Computed values

compound & space group & case & theory & remark & calculated band gap [eV] & experiment \\
\hline
YSc$_4$InN$_6$ & P4mm & - & HSE03 & - & 0.93 & - \\
KNbO3 & Pm-3m & +2% biaxial strain in the (001) plane & GW (G₀W₀@LDA) & - & 2.42 & - \\
In$_5$GaSb$_6$ & Pm & +1.2% uniaxial strain along [010] & DFT-HSE06 & doubtful: the step to a band edge, which was taken from another method's bands, may not hold here & 0.26 & - \\
Ta$_2$O$_5$ & Pbam & - & SCAN & - & 3.42 & Ta2O5 (phase not stated): band gap 3.9 eV \\
TlInTe$_5$ & I$\bar{4}$ & I-4 order with 100% unlike pairs & PBE+D3(BJ) & - & 0.35 & - \\
Si$_2$CGe & R3m & -0.5% biaxial strain in the (0001) plane & GFN1-xTB (tight binding) & - & 0.00 & - \\
KO$_{3}$SbZn$_{4}$ & P-6m2, hexagonal & - & PBE+D3(BJ) & - & 0.00 & - \\
ordered Ge$_{0.5}$Si$_{0.5}$O$_2$ & F$\bar{4}$3m & on the lattice of HfSiO4 & GW (G₀W₀@PBE) & - & 3.74 & - \\